First-principles data

HSEsol gives intermetallic Co3Al [I4/mmm] an average DOS within approximately ±0.4 eV of the Fermi level of 0.344 states/eV per atom, a spin polarization near EF of -32.19 % and a largest atomic spin magnetic moment of 2.284 μB.